Computed values

Crystal & Space group & System & Functional & Remark & Result \\
\hline
gas-phase formation of BCl2PH2 and HCl from BCl3 and PH3 by protonolysis & - & - & transition-state theory with Eckart tunneling on PBE0-D3(BJ)//ωB97X-D3(BJ) & the same calculation in ωB97M-V missed its lab check on rates & log10 k_HPL at 100 °C (k in cm³/molecule/s) -28.0; log10 k_HPL at 200 °C (k in cm³/molecule/s) -24.8; log10 k_HPL at 300 °C (k in cm³/molecule/s) -22.6; log10 k_HPL at 400 °C (k in cm³/molecule/s) -21.0 \\
VN & P-6m2 & Au diffusion by exchange with a vacancy, occupying the V lattice site, associated with a missing V atom & r2SCAN meta-GGA & not checked against measurements; a structure wasn't relaxed in its final electronic state & Eb(solute–vacancy), with Eb > 0 for attraction 0.89 eV \\
the aqueous cleavage of the Si-O bond of Si(OH)-O at a corner of the cage Si4O6, whose other corners bear H (a cluster model of SiO2) by water (helped by H3PO4) & - & 3 further explicit waters, etchant at 1 mol/L, an alternative to the lowest path found, associative path & r2SCAN-D4/SMD//B3LYP-D4 & this method missed its lab check & ΔG‡(25 °C, largest rise from reactants or any earlier minimum) 58.1 kJ mol⁻¹ \\
α-cristobalite SiO2(101) with 4.9 single silanols per nm² & - & C atom (in C7H9O3Ru; bonded to H, 2 C and Ru; one of 2 alike) of the adsorbed product of the step O-Ru(EtCp)* + O3 → O-Ru(EtCpO3)* (earlier: Ru(EtCp)(dmpd) binds at O-H and loses dmpd as Hdmpd; dmpd = 2,4-dimethylpentadienyl), coverage 0.61 per nm² & r2SCAN ΔSCF on r2SCAN+rVV10 geometries & not checked against measurements; the product may have lower forms & core-level C 1s binding-energy shift (relative to C bonded to H, 2 C and Ru in gaseous Ru(EtCp)(dmpd), C-C 1.43 Å, C-Ru 2.22 Å) 0.39 eV; initial-state part of the C 1s shift (relative to C bonded to H, 2 C and Ru in gaseous Ru(EtCp)(dmpd), C-C 1.43 Å, C-Ru 2.22 Å) 0.86 eV; final-state (screening) part of the C 1s shift (relative to C bonded to H, 2 C and Ru in gaseous Ru(EtCp)(dmpd), C-C 1.43 Å, C-Ru 2.22 Å) -0.47 eV \\
AlN & - & Sc-Hf pair (ScAl–HfAl), charge 0, spin 1/2, about C1 symmetry, nucleus: Al with 4 N at 1.88 to 1.89 Å, 5.32 Å from the atom with the most spin & HSE06 hybrid DFT & the isotropic part lacks core polarization & a_iso(²⁷Al) 18.1 MHz; b(²⁷Al) = (A∥ − A_iso)/2 0.85 MHz \\
TiN(111) with a complete NH monolayer at the would-be N positions & - & surface N atom (bonded to H and 3 Ti, and to Hf of the adsorbate; donating an H bond to Br; 0.1 Å above the adsorbate-free surface's top heavy atom; one of 3 alike) beside intact adsorbed HfBr4, adsorbed at an areal density of 1.08/nm² & PBEsol ΔSCF on r2SCAN+rVV10 geometries & its lab check passed, but had no case like this; an idealized termination & BE(N 1s) relative to the Fermi edge with single-line experimental calibration 396.94 eV; N 1s CLS relative to the substrate component -0.49 eV \\
gas-phase protolysis Ru(CH2CHCH2)2(cod) + HCl → Ru(CH2CHCH2)(cod)Cl + CH3CHCH2 & - & cod: 1,5-cyclooctadiene & PW6B95-D3(BJ)//ωB97X-D3(BJ) & the same calculation in ωB97M-V missed its lab check on transition metals' reaction enthalpies & H(products) − H(reactants) at 298 K -15.8 kJ mol⁻¹ \\
gas-phase metathesis of Nb(CH3)3Cl2 with SiH3N(CH3)2 to form Nb(N(CH3)2)(CH3)3Cl and SiH3Cl & - & - & PBE0-D3(BJ)//ωB97X-D3(BJ) & not checked against measurements & enthalpy barrier at 298 K with respect to the free reactants on the singlet potential energy surface 57.2 kJ mol⁻¹ \\
NbN & P-6m2 & Ga on Nb's site & optB86b-vdW on r2SCAN geometries & not checked against measurements & heat of solution of gallium (references: bulk Ga and bulk Nb) 4.08 eV \\
parallel-aligned GaSe homobilayer with AbbA-BccB stacking order & - & biaxially strained by +4%, stacking written from the bottom layer up, anion sites capitalized & optB86b-vdW & not checked against measurements & valence-band maximum (VBM) vs. vacuum above the slab -5.539 eV; conduction band minimum relative to the top vacuum level -4.870 eV \\
one N atom on free-standing monolayer h-BN with a four-atom hole (one N and its three neighbours) whose 6 rim atoms each carry one H & - & - & r2SCAN+rVV10 & barely checked against measurements; a lower state that displaces an atom of the sheet isn't counted & binding energy at the most stable site (relative to the free atom, positive if bound) 1.52 eV; formation energy at the deepest site with ½ N2 as reference 3.25 eV; energy relative to an adatom on the pristine sheet, at its deepest site -1.34 eV \\
Fe at an interstitial site near the interface between (001)-oriented silicon and its SiO2 overlayer in model 2 & - & 1.5 Å into the Si from interface 1, bonded to 4 O at charge +2, bonded to 6 Si at charge -2, Fermi level at the VBM of Si, against bcc Fe & HISS & one site in one model; includes a wider rearrangement of the stack; its rebonding leaves an atom further out short of a bond; the defect moves or rebonds away from this site; a hybrid's energy for a metal is a doubtful reference; not checked against measurements & defect formation energy in charge state -2 6.80 eV \\
amorphous ternary oxide containing indium and zinc in a mole ratio of 2 to 1 & - & O atom (bonded to 3 In and 1 Zn; 3.34 Å from the defect) at an O vacancy holding one H (charge -1; as H on metal; the missing O was bonded to 3 In; nearest metals In at 1.8 Å, In at 2.0 Å, In at 3.0 Å, In at 3.5 Å and Zn at 3.5 Å) & LAK on r2SCAN geometries & such values missed their lab check; a learned potential made the glass; it may ionize in a larger cell; metals trap two of the electrons, and in HSE06 such forms are almost never as stable as charge +1; includes a lasting rearrangement of the glass & ¹⁷O NMR quadrupolar coupling parameter C_Q -2.15 MHz \\
m-phase HfO2(001) contacted on both sides by TaC(001) & - & Hf atom (bonded to 4 O at 2.02 to 2.18 Å and 1 C at 2.34 Å; 1.8 Å from the defect's centre; 2.4 Å into the monoclinic HfO2(001) from the electrode's outer plane) at an O vacancy (2.1 Å into the monoclinic HfO2(001) from the electrode's outer plane) in a stack & r2SCAN ΔSCF & atoms' shifts narrowly missed their lab check; one small model of the interface; the stack has a lower, rebuilt form; atoms move off their sites; a final state screened by an electron from the metal, up to 1 eV under the poorly screened one; the oxide's binding energies are probably too high & ΔBE (Hf 4f, Fermi-referenced solid minus vacuum-referenced HfF4 gas) -9.05 eV \\
reaction TiCp2* → Ti(cyclo[CCHCHCHCH])(Cp)* + H* on Si-terminated C49-TiSi2(021) (axes a < c < b) & - & - & harmonic transition-state theory on optB88-vdW//rev-vdW-DF2 & the same calculation in rev-vdW-DF2 missed its lab check on barriers; the surface itself rearranges & log10(kf/s⁻¹) at 200 °C 11.1; log10(kf/s⁻¹) at 300 °C 11.4; log10(kf/s⁻¹) at 400 °C 11.7; log10 of the backward rate constant in site⁻¹ s⁻¹ at 300 °C and unit coverages 1.6 \\
ZrO2:(Si,Ce) in the polar Pca2₁ phase, on 3.12% and 3.12% of cation sites respectively & - & zero pressure, one Zr30SiCeO64 SQS & HSE06 hybrid DFT & not checked against measurements & a lattice parameter 5.294 Å; b lattice parameter 5.056 Å; cell length c 5.084 Å \\